Calculated properties

[rev-vdW-DF2] *RuH2(PF3) → *RuH(PF3) + *H on the Al/Ru-terminated RuAl(110) facet: d(Ru–H) at the transition state for the bond being cleaved = 2.30 Å, magnitude of the imaginary vibrational wavenumber at the saddle point, slab kept rigid = 436 1/cm, net Bader charge on the adsorbate in the activated complex = -0.77 e, ZPE correction to E_a,fwd = -0.05 eV